{"compound": "rhombohedral InSbTe₃", "space_group": "R3m", "method": "r2SCAN+rVV10", "atomic volume [A^3/atom]": 32.3}